the beryllium zinc sulfide BeZn3S4 (R3m) (uniaxial [1-100] strain of +2.4%) was studied in PET-OMat-S (machine-learned potential), where its cell volume per atom equals 19.0 Å³/atom.
Within rVV10, C2BrNO (P-1) is found to have a cell volume per atom of 18.4 Å³/atom.